Calculated properties

trigonal yttrium scandium nitride Y2ScN3 (11-20) (space group P-3m1), 5.0 Å slab | HSE06 | mean distance to the nearest neighbour 2.206 Å | distance between the film's outermost nuclei 3.306 Å | shortest distance between two atoms 2.085 Å